DFT results

crystal & symmetry & functional & DOS within ~0.4 eV of E$_F$ [states/eV per atom] \\
\hline
rhombohedral Zr$_6$InC & R-3, rhombohedral & WC & 1.011 \\
Mo6Cr7 & R-3m & rMS-RPBEl & 1.081 \\
hexagonal ZrVB$_4$ & P6/mmm, hexagonal & optB86b-vdW & 0.348 \\
tetragonal V$_6$Hg$_2$N & P4/mmm, tetragonal & SG4 & 0.998 \\